Computed values

| Formula | Theory | Remark | Reaction energy (each species adsorbed separately) [eV] |
|---|---|---|---|
| cyclo[CH(O)CH$_2$CHCHCHCH]_ad + O_ad → cyclo[CCHCH$_2$CH(O)CHCH]_ad + OH_ad on the (10-15) surface of Ru | r²SCAN+rVV10//rev-vdW-DF2 | not checked against measurements | 0.46 |